First-principles data

According to r²SCAN+rVV10, Ag2MgTe2 (space group P42/nmc, no. 137) has a magnetic moment of 0.00 μB/atom.

According to r²SCAN+rVV10, NbTeI3 (space group P2/c, no. 13) has a magnetic moment of 0.00 μB/atom.